Computed values

Q: What does r2SCAN give for a (1 1 1) slab of Cu2ZnO4 (Fd-3m) (terminated by half a plane of Cu, with O beneath, from the bulk band edges)?
A: The conduction band minimum below the vacuum level is 5.99 eV.

Task: estimate the r2SCAN+U result for a (1 1 0) slab of Sr2MnGe2O7 (P-421m) (terminated by half a plane of Mn, with 2 O beneath, from the bulk band edges).
Answer: conduction band minimum below the vacuum level 2.30 eV

Task: estimate the HSE06 result for the (10-1) surface of WP3O9 (Cc) (ending in O over O, O and W, from the bulk band edges).
Answer: conduction band minimum below the vacuum level 3.93 eV

Q: What does HSE06 give for a (21-34) slab of La3YO6 (R-3) (LaO-terminated, with LaO and La2Y2O8 beneath, from the bulk band edges)?
A: The conduction band minimum below the vacuum level is 0.01 eV.

Task: estimate the HSE06 result for a (1 0 1) slab of C6H15NO8 (P21) (H-terminated, with 2 H (out of C2H3O5), CH, CH (out of CH2), N, H (out of 3 H), HO, H, O, 2 H (out of 3 H), 2 H, H (out of CH2), O, C2HO5 (out of C2H3O5) and C4H2 beneath, from the bulk band edges).
Answer: conduction band minimum below the vacuum level -0.38 eV

Q: What does r2SCAN give for a (1 0 0) slab of TlFe2S3 (P21/m) (S-terminated, with Tl beneath, from the bulk band edges)?
A: The conduction band minimum below the vacuum level is 4.08 eV.

Q: What does r2SCAN+rVV10 give for the (100) surface of Te3SeO8 (P-1) (ending in O over O and Te, from the bulk band edges)?
A: The conduction band minimum below the vacuum level is 3.36 eV.

Task: estimate the HSE06 result for the (100) surface of Y4N2Te3 (P21/c) (ending in Te over Te and Y, from the bulk band edges).
Answer: conduction band minimum below the vacuum level 3.03 eV

Task: estimate the r2SCAN+rVV10 result for a (1 0 0) slab of Ca(NH3)2(BH4)2 (Pbcn) (terminated by 2 H (out of 3 H), with H, HB (out of NH2B), NH (out of NH2B), H, H (out of 3 H) and Ca beneath, from the bulk band edges).
Answer: conduction band minimum below the vacuum level 1.12 eV

Q: What does r2SCAN+U give for the (110) surface of CsCrP2O7 (P21/c) (ending in O over CsO and Cs, from the bulk band edges)?
A: The conduction band minimum below the vacuum level is 2.64 eV.

Task: estimate the r2SCAN+U result for a (10-10) slab of SrNiF6 (R-3m) (terminated by F (out of 3 F), with 2 F (out of 3 F) and SrNi beneath, from the bulk band edges).
Answer: conduction band minimum below the vacuum level 7.60 eV

Task: estimate the r2SCAN+rVV10 result for a (0 0 1) slab of RbCdBr3 (Pnma) (Br-terminated, with Cd beneath, from the bulk band edges).
Answer: conduction band minimum below the vacuum level 3.82 eV

Task: estimate the r2SCAN+rVV10 result for the (112) surface of SrBiS2F (P4/nmm) (ending in SrS over Bi, from the bulk band edges).
Answer: conduction band minimum below the vacuum level 3.78 eV

Task: estimate the HSE06 result for a (1 0 1) slab of YAsTe (Pnma) (YTe-terminated, with Te beneath, from the bulk band edges).
Answer: conduction band minimum below the vacuum level 3.72 eV

Q: What does r2SCAN+rVV10 give for the (0001) surface of SrCa2Bi2 (P-3m1) (ending in Ca over Bi, from the bulk band edges)?
A: The conduction band minimum below the vacuum level is 1.73 eV.

Q: What does HSE06 give for a (1 1 -1) slab of Ca7NbSi4O17F (Pc) (terminated by half a plane of O, with Ca beneath, from the bulk band edges)?
A: The conduction band minimum below the vacuum level is 1.45 eV.

Task: estimate the HSE06 result for a (1 0 -1) slab of MnF3 (C2/c) (F-terminated, with MnF beneath, from the bulk band edges).
Answer: conduction band minimum below the vacuum level 6.74 eV

Q: What does HSE06 give for a (1 1 2) slab of Hf3TiO8 (I-42m) (terminated by 2 O, with O beneath, from the bulk band edges)?
A: The conduction band minimum below the vacuum level is 3.26 eV.

Task: estimate the r2SCAN result for the (10-11) surface of CaAl2As2O7 (R32) (ending in half a plane of Ca over O, from the bulk band edges).
Answer: conduction band minimum below the vacuum level 1.14 eV

Q: What does r2SCAN+rVV10 give for the (001) surface of Zn2Sn2SbP3 (C2) (ending in half a plane of Sb over Zn, from the bulk band edges)?
A: The conduction band minimum below the vacuum level is 3.83 eV.

Task: estimate the HSE06 result for the (010) surface of Ba2SnS4 (Ama2) (ending in half a plane of Ba over S, from the bulk band edges).
Answer: conduction band minimum below the vacuum level 1.42 eV

Task: estimate the r2SCAN result for a (0001) slab of K2LiAlH6 (R-3m) (terminated by half a plane of Li, with K beneath, from the bulk band edges).
Answer: conduction band minimum below the vacuum level 0.29 eV

Q: What does HSE06 give for a (0 1 0) slab of BaAl4Se7 (Pc) (terminated by Se (out of 3 Se), with Se beneath, from the bulk band edges)?
A: The conduction band minimum below the vacuum level is 3.36 eV.

Q: What does r2SCAN give for a (0 1 1) slab of K3GeO3(NH2) (P-1) (H-terminated, with K beneath, from the bulk band edges)?
A: The conduction band minimum below the vacuum level is -0.16 eV.